First-principles data

Task: estimate the r²SCAN+rVV10 result for Bi5Ca8Sb (I-4).
Answer: theoretical Eg (with SOC) 0.00 eV